r²SCAN, for its lowest face run on orthorhombic ordered ZnSn0.5Ge0.5N2 [#31] finished: surface energy γ = 1.12 J/m², surface ionization energy = 5.46 eV
r²SCAN, for its lowest face run on tetragonal Sc4In2O [#139] finished: surface energy γ = 0.77 J/m², work function Φ = 3.62 eV
r²SCAN+rVV10, for its lowest face run on Y3HgSe2 [Immm] finished: surface energy γ = 0.90 J/m², work function Φ = 3.44 eV
r²SCAN, for its lowest face run on perovskite GdNiO3 [#62] finished: surface energy γ = 1.39 J/m², work function Φ = 5.87 eV
r²SCAN, for its lowest face run on CaLaSn2 [Amm2] finished: surface energy γ = 0.56 J/m², work function Φ = 2.44 eV
r²SCAN, for its lowest face run on hexagonal ZrO finished: surface energy γ = 1.68 J/m², work function Φ = 3.14 eV
r²SCAN, for its lowest face run on monoclinic Ba5Ir2 [#15] finished: surface energy γ = 0.28 J/m², work function Φ = 2.43 eV
r²SCAN+rVV10, for its lowest face run on rhombohedral YHfN2 [#166] finished: surface energy γ = 1.68 J/m², work function Φ = 1.69 eV
r²SCAN, for its lowest face run on monoclinic Ba2Ni5Ge4 [#12] finished: surface energy γ = 0.52 J/m², work function Φ = 2.03 eV
r²SCAN+rVV10, for its lowest face run on tetragonal HoCu4Al8 [#139] finished: surface energy γ = 1.29 J/m², work function Φ = 4.25 eV
r²SCAN, for its lowest face run on monoclinic La5B2N6 [#12] finished: surface energy γ = 0.98 J/m², work function Φ = 1.64 eV
r²SCAN, for its lowest face run on CuAl3As2Se2 [P-4m2] finished: surface energy γ = 0.32 J/m², surface ionization energy = 6.00 eV
r²SCAN, for its lowest face run on anti-ThCr2Si2-type Er2BiO2 [#139] finished: surface energy γ = 0.90 J/m², work function Φ = 3.63 eV
r²SCAN, for its lowest face run on orthorhombic Sr2BeO3 [#64] finished: surface energy γ = 0.71 J/m², surface ionization energy = 3.16 eV
r²SCAN, for its lowest face run on monoclinic NbAs2 [#12] finished: surface energy γ = 1.06 J/m², work function Φ = 5.11 eV
r²SCAN, for its lowest face run on hexagonal HfPtAl [#189] finished: surface energy γ = 1.84 J/m², work function Φ = 4.33 eV
r²SCAN+rVV10, for its lowest face run on tetragonal HoCoGa3Ge [#107] finished: surface energy γ = 1.07 J/m², work function Φ = 3.46 eV